Simulation summary

We ran DFT-HSE06 on orthorhombic Na2PtSe2 (space group Cmc2_1, No. 36) and found that its calculated energy gap is 1.80 eV.

When monoclinic Fe2In2S5 (space group P2/c, No. 13) is calculated with DFT-HSE06, the calculated energy gap is 1.66 eV.